DFT results

NaPb3 in P4/mmm, tetragonal, -1.5% (110) biaxial strain by GGA-PBEsol => mean in-plane stress σ_∥ (positive = tensile) -0.560 GPa
ordered Sn0.5Ge0.5Se0.25S0.25Te0.5 in Pm, monoclinic, -1.5% (001) biaxial strain by r²SCAN+rVV10 => mean in-plane stress σ_∥ (positive = tensile) -1.220 GPa
Cu in Fm-3m, +2% biaxial strain in the (001) plane by GGA-PBEsol (remark: doubtful) => mean in-plane stress σ_∥ (positive = tensile) 2.292 GPa
LiSbO2 in Pmma, +3% biaxial strain in the (001) plane, other dimensions held by GGA-PBE => mean in-plane stress σ_∥ (positive = tensile) 4.926 GPa
Ag3Zn3CdSn in Pmm2, orthorhombic, under biaxial strain of +1.6% in the (100) plane, other dimensions fixed by GGA-PBEsol => mean in-plane stress σ_∥ (positive = tensile) 2.880 GPa
ordered Ge0.25Si0.75O2 in P3, trigonal, -1% (10-10) biaxial strain by GGA-PBE => mean in-plane stress σ_∥ (positive = tensile) -1.658 GPa
AgCuS (copper silver sulfide) in Cmcm, orthorhombic, +0.75% (100) biaxial strain by GGA-PBEsol (remark: doubtful) => mean in-plane stress σ_∥ (positive = tensile) 0.342 GPa
Na2GeO3 in Cmc21, +3% biaxial strain in the (001) plane by r²SCAN => mean in-plane stress σ_∥ (positive = tensile) 3.521 GPa
Ag3CuAl8 in C222, orthorhombic, -0.8% (001) biaxial strain by r²SCAN => mean in-plane stress σ_∥ (positive = tensile) -1.466 GPa
IrRhCu6 in P-6m2, hexagonal, +2.4% (0001) biaxial strain by PET-OMat-S (machine-learned potential) => mean in-plane stress σ_∥ (positive = tensile) 6.119 GPa
BaSr2Nb3O9 in P4/mmm, tetragonal, -2.25% (001) biaxial strain by rev-vdW-DF2 => mean in-plane stress σ_∥ (positive = tensile) -9.646 GPa
rutile tin(IV) oxide, under biaxial strain of +3% in the (001) plane, other dimensions fixed by GGA-PBE => mean in-plane stress σ_∥ (positive = tensile) 8.398 GPa
ordered Ba0.5Ca0.5SnO3 in P4/mmm, tetragonal, -1.6% (001) biaxial strain by LDA => mean in-plane stress σ_∥ (positive = tensile) -6.526 GPa
CoPdSbAs in Pmm2, orthorhombic, +2.4% (001) biaxial strain by r²SCAN => mean in-plane stress σ_∥ (positive = tensile) 3.810 GPa
Zn3PSb in Pmm2, orthorhombic, -2.4% (001) biaxial strain by LDA => mean in-plane stress σ_∥ (positive = tensile) -2.505 GPa
In5Sn in R32, -1% biaxial strain in the (0001) plane by PBE+SOC => mean in-plane stress σ_∥ (positive = tensile) -0.304 GPa
HfWO5 in Pm, +1.5% biaxial strain in the (100) plane by GGA-PBE => mean in-plane stress σ_∥ (positive = tensile) 3.052 GPa
ordered Sn0.2Si0.3Ge0.5 in I-4m2, tetragonal, +1.2% (001) biaxial strain by rSCAN => mean in-plane stress σ_∥ (positive = tensile) 1.502 GPa
diamond (carbon), +2.4% (001) biaxial strain by GGA-PBEsol => mean in-plane stress σ_∥ (positive = tensile) 25.90 GPa
h-BN in P63/mmc, -2% biaxial strain in the (0001) plane by rev-vdW-DF2 => mean in-plane stress σ_∥ (positive = tensile) -23.94 GPa
CsCl-type ZrCu, +1.5% (001) biaxial strain by GGA-PBE (remark: doubtful) => mean in-plane stress σ_∥ (positive = tensile) 0.795 GPa
cinnabar-type cadmium(II) telluride, +3% (10-10) biaxial strain by GGA-PBE => mean in-plane stress σ_∥ (positive = tensile) 1.728 GPa
SrCuSb in P63/mmc, +1% biaxial strain in the (0001) plane by GGA-PBEsol (remark: doubtful) => mean in-plane stress σ_∥ (positive = tensile) 1.452 GPa
Ag3Cu2In in P-6m2, hexagonal, under biaxial strain of +3% in the (0001) plane, other dimensions fixed by PW91 => mean in-plane stress σ_∥ (positive = tensile) 5.325 GPa